monoclinic ZrO2 [P21/c], Ga on Zr's site next to N on O's site, charge +3, spin 1/2, on the O site with 3 Zr at a mean 2.09 Å, about C1 symmetry, nucleus: O with 1 N at 1.29 Å and 2 Zr at 2.18 to 2.43 Å, 1.29 Å from the atom with the most spin; hybrid DFT (HSE06); p-projected spin magnetization within the atom's PAW sphere 0.192 electrons
monoclinic HfO<sub>2</sub> [P2<sub>1</sub>/c, monoclinic], defect pair of zirconium incorporated on the hafnium sublattice and an oxygen interstitial (Zr<sub>Hf</sub>–O<sub>i</sub>), charge +1, spin 1/2, about C1 symmetry, nucleus: O with 3 Hf at 2.05 to 2.13 Å and 1 O at 2.29 Å, 2.29 Å from the atom with the most spin; hybrid DFT (HSE06) (remark: this charge is never the stable one); p-projected spin magnetization within the atom's PAW sphere 0.090 electrons
cubic Y<sub>2</sub>O<sub>3</sub>, cobalt incorporated on the yttrium sublattice (Co<sub>Y</sub>), charge -2, spin 1, on the Y site with 6 O at a mean 2.28 Å, about C1 symmetry, nucleus: O with 1 Co at 2.09 Å and 3 Y at 2.22 to 2.29 Å, 2.09 Å from the atom with the most spin; hybrid DFT (HSE06); p-projected spin magnetization within the atom's PAW sphere 0.013 electrons
w-AlN, defect pair of boron incorporated on the aluminum sublattice and a nitrogen interstitial (B<sub>Al</sub>–N<sub>i</sub>), charge 0, spin 1/2, about Cs symmetry, nucleus: N with 1 B at 1.64 Å and 3 Al at 1.91 to 1.95 Å, 2.59 Å from the atom with the most spin, mean of 2 alike; hybrid DFT (HSE06); p-projected spin magnetization within the atom's PAW sphere 0.017 electrons
alpha-Al2O3 [R-3c], Au on Al's site, charge 0, spin 1, about C3 symmetry, nucleus: O with 4 Al at 1.83 to 2.00 Å, 4.21 Å from the atom with the most spin, mean of 3 alike; hybrid DFT (HSE06); p-projected spin magnetization within the atom's PAW sphere 0.007 electrons
rutile SnO<sub>2</sub>, sulfur incorporated on the oxygen sublattice (S<sub>O</sub>), charge +1, spin 1/2, about C2v symmetry, nucleus: O with 3 Sn at 2.06 to 2.08 Å, 2.98 Å from the atom with the most spin, mean of 4 alike; hybrid DFT (HSE06) (remark: this charge is never the stable one); p-projected spin magnetization within the atom's PAW sphere 0.025 electrons
β-Ga<sub>2</sub>O<sub>3</sub> [C2/m, monoclinic], defect pair of titanium incorporated on the gallium sublattice and an oxygen interstitial (Ti<sub>Ga</sub>–O<sub>i</sub>), charge 0, spin 1/2, on the Ga site with 6 O at a mean 2.00 Å, about C1 symmetry, nucleus: O with 2 Ga at 1.88 to 1.94 Å, 1 Ti at 1.95 Å and 1 O at 1.97 Å, 1.97 Å from the atom with the most spin; hybrid DFT (HSE06) (remark: this charge is never the stable one); p-projected spin magnetization within the atom's PAW sphere 0.277 electrons
h-BN, defect pair of carbon incorporated on the nitrogen sublattice and carbon incorporated on the nitrogen sublattice (C<sub>N</sub>–C<sub>N</sub>), at the measured lattice, charge +1, spin 1/2, about C2v symmetry, nucleus: N with 3 B at 1.42 to 1.46 Å, 2.56 Å from the atom with the most spin; hybrid DFT (HSE06); p-projected spin magnetization within the atom's PAW sphere 0.088 electrons
ordered Hf<sub>0.5</sub>Zr<sub>0.5</sub>O<sub>2</sub> [Pc, monoclinic], defect pair of aluminum incorporated on the hafnium sublattice and fluorine incorporated on the oxygen sublattice (Al<sub>Hf</sub>–F<sub>O</sub>), polar orthorhombic phase, Hf and Zr in alternate (001) planes, charge -1, spin 1/2, on the O site with 2 Hf and 1 Zr at a mean 2.11 Å, about C1 symmetry, nucleus: O with 2 Zr at 2.13 to 2.18 Å and 2 Hf at 2.13 to 2.29 Å, 2.18 Å from the atom with the most spin; hybrid DFT (HSE06); p-projected spin magnetization within the atom's PAW sphere 0.018 electrons
hexagonal GeO<sub>2</sub>, defect pair of aluminum incorporated on the germanium sublattice and yttrium incorporated on the germanium sublattice (Al<sub>Ge</sub>–Y<sub>Ge</sub>), charge -1, spin 1/2, about C1 symmetry, nucleus: O with 1 Al at 1.81 Å and 1 Y at 2.22 Å, with the most spin; hybrid DFT (HSE06); p-projected spin magnetization within the atom's PAW sphere 0.694 electrons
wurtzite GaN, rhodium incorporated on the gallium sublattice (Rh<sub>Ga</sub>), charge +1, spin 1/2, about C1 symmetry, nucleus: N with 3 Ga at 1.94 to 1.98 Å and 1 Rh at 2.00 Å, 2.0 Å from the atom with the most spin; hybrid DFT (HSE06); p-projected spin magnetization within the atom's PAW sphere 0.106 electrons
quartz (SiO<sub>2</sub>) [P3<sub>2</sub>21, trigonal], potassium interstitial (K<sub>i</sub>), charge 0, spin 1/2, about C1 symmetry, nucleus: O with 2 Si at 1.60 to 1.75 Å and 1 K at 2.76 Å, 1.75 Å from the atom with the most spin; hybrid DFT (HSE06) (remark: this charge is never the stable one); p-projected spin magnetization within the atom's PAW sphere 0.084 electrons
A-La<sub>2</sub>O<sub>3</sub>, zinc incorporated on the lanthanum sublattice (Zn<sub>La</sub>), charge -2, spin 1/2, about Cs symmetry, nucleus: O with 5 La at 2.38 to 2.90 Å, 3.13 Å from the atom with the most spin, mean of 3 alike; hybrid DFT (HSE06) (remark: this charge is never the stable one); p-projected spin magnetization within the atom's PAW sphere 0.018 electrons
HfSiO<sub>4</sub> [I4<sub>1</sub>/amd, tetragonal], cobalt incorporated on the hafnium sublattice (Co<sub>Hf</sub>), charge 0, spin 5/2, about Cs symmetry, nucleus: O with 1 Si at 1.66 Å and 1 Hf at 2.15 Å, 2.78 Å from the atom with the most spin; hybrid DFT (HSE06); p-projected spin magnetization within the atom's PAW sphere 0.612 electrons